First-principles data

With r2SCAN meta-GGA, we obtain for Si: silicon with 2 B added and 3 Si removed, in charge state −1, structure 436ba7 an E_rel (start = 0) of -0.32 eV.
Calculations on GaN: GaN with 1 C and 1 Mg added, and 2 Ga and 1 N removed, in charge state −2, structure 29b63a with PBEsol yield an E_rel (start = 0) of -1.13 eV.
Calculations on Al2O3: α-Al2O3 with 1 C, 1 N and 1 H added, and 1 Al removed, in charge state −1, structure 196b3b with PBEsol yield an E_rel (start = 0) of -1.03 eV.
With PBEsol, we obtain for HfO2: monoclinic HfO2 with 2 F and 1 Ti added, and 1 Hf and 1 O removed, structure 5f783a an E_rel (start = 0) of 0.03 eV.
Calculations on BN: monolayer hexagonal BN with 3 C and 1 O added, and 3 B removed, structure 3619e6 with PBEsol yield an E_rel (start = 0) of -2.93 eV.
With r2SCAN meta-GGA, we obtain for Cu: the Cu(100) surface with 1 Cu and 2 Si added, structure 9b3afb an E_rel (start = 0) of -0.30 eV.
Calculations on MoS2: monolayer MoS2 with 1 Ni and 3 O added, structure 9b63f1 with r2SCAN meta-GGA yield an E_rel (start = 0) of -4.74 eV.
With PBEsol, we obtain for SiC: 4H-SiC with 2 N and 1 O added, and 1 C and 1 Si removed, in charge state −1, structure 4b2667 an E_rel (start = 0) of -1.75 eV.